Calculated properties

Within r2SCAN, AgAlMg<sub>4</sub> (I422, no. 97) is found to have an avg. Bader vol. (Mg) of 11.2 Å³, an avg. Bader vol. (Ag) of 41.2 Å³ and an avg. Bader vol. (Al) of 37.6 Å³.
Within r2SCAN, S<sub>3</sub>TlYZn (Cmcm, no. 63) is found to have an avg. Bader vol. (Tl) of 30.9 Å³, an avg. Bader vol. (Y) of 14.2 Å³, an avg. Bader vol. (Zn) of 12.6 Å³ and an avg. Bader vol. (S) of 30.4 Å³.
Within r2SCAN, Ba<sub>2</sub>O<sub>11</sub>P<sub>2</sub>TeZn<sub>2</sub> (P2<sub>1</sub>/c, no. 14) is found to have an avg. Bader vol. (Ba) of 24.4 Å³, an avg. Bader vol. (Zn) of 10.6 Å³, an avg. Bader vol. (P) of 2.8 Å³, an avg. Bader vol. (Te) of 18.5 Å³ and an avg. Bader vol. (O) of 15.8 Å³.
Within r2SCAN, GeInMg (P-62m, no. 189) is found to have an avg. Bader vol. (Mg) of 7.1 Å³, an avg. Bader vol. (In) of 25.6 Å³ and an avg. Bader vol. (Ge) of 32.3 Å³.